CoCl* on Co/Si-terminated CoSi(100) with Si* preadsorbed at 13.7 nm⁻², 1.17 nm² cell by r2SCAN+rVV10//rev-vdW-DF2 (remark: the same calculation in rev-vdW-DF2 missed its lab check on clean surfaces; the surface itself rearranges; the layer rearranges into a higher form than its reference, and a lower one may exist; the energy of spin polarization is rev-vdW-DF2's; the slab's lower magnetic state isn't used) -> change in adsorption energy from the clean surface (positive if weaker) -0.89 eV
BH$_2$ on Rh(211) precovered with C5HF6O2 (hfac) at 1.7 per nm², 1.78 nm² cell, hfac: hexafluoroacetylacetonate by optB88-vdW//rev-vdW-DF2 (remark: the same calculation in rev-vdW-DF2 missed its lab check on clean surfaces; the layer has a lower arrangement that the search missed; the search may have missed a lower arrangement of the layer; the clean surface's cell may differ in width) -> change in adsorption energy from the clean surface (positive if weaker) 0.08 eV